Simulation summary

1. ordered ZnTe₀.₅Se₀.₅ (space group Cm), (30-1) slab, outermost layer Zn₃Te₂Se₂, subsurface Zn, from the bulk band edges: r²SCAN+rVV10 IP 5.50 eV
2. monoclinic Li₂MnS₂O₈, (011) slab, outermost layer O, subsurface Li, O, S and O, from the bulk band edges: r²SCAN+U IP 7.22 eV